Computed values

Within PBEsol (partly with r2SCAN force constants) + T-matrix and Boltzmann transport, oxygen vacancies in monoclinic gallium oxide (fourfold O site, charge +2, no free-carrier scattering, 1e20 defects/cm³, axes b < c < a) (remark: the same calculation in r2SCAN missed its lab check on dopants that give free carriers; the defect's scattering is probably a little low; a lower structure may have been missed; this charge state may not be the stable one) is found to have a κph (∥ a, 300 K) of 10.6 W/m-K, a phonon thermal conductivity in the b direction at room temperature of 17.0 W/m-K and a lattice thermal conductivity perpendicular to the ab plane at room temperature of 14.1 W/m-K.